DFT results

When a neutral Y atom on In's site in clean InN(0001)-2×2 with In adatoms (1.30 nm² cell) is calculated with RPBE//r2SCAN+rVV10 (remark: r2SCAN+rVV10 missed its lab check; its electronic state is in doubt), the segregation energy from the fifth atomic layer to an adatom's place (negative if favourable) is 3.37 eV, the E_seg from atomic layer 5 to a surface-layer site carrying an adatom (negative if favourable) is 0.15 eV, the segregation energy from the fifth atomic plane to a 3-fold site in the topmost plane (negative means favourable) is -0.12 eV and the energy of segregation to atomic layer 3 from atomic layer 5 (negative values favor segregation) is -0.12 eV.
When a neutral Si atom on As's site in bare (111)B face of GaAs reconstructed with 2×2 periodicity (surface cell area 1.66 nm²) is calculated with r2SCAN+rVV10 (remark: this method missed its lab check), the segregation energy from the fifth atomic layer to an adatom's place (negative if favourable) is -0.38 eV, the E_seg from atomic layer 5 to a surface-layer site carrying an adatom (negative if favourable) is -0.13 eV, the segregation energy from the fifth atomic plane to a 3-fold site in the topmost plane (negative means favourable) is 0.15 eV and the energy of segregation to atomic layer 3 from atomic layer 5 (negative values favor segregation) is 0.03 eV.